Calculated properties

three-coordinated oxygen next to tin and lanthanum in polar-phase HfO2 with Δμ(O) set to −2 eV by VASP (HSE06 single points, Freysoldt) (remark: Fermi level 2 eV below the conduction edge) => E_form 0.543 eV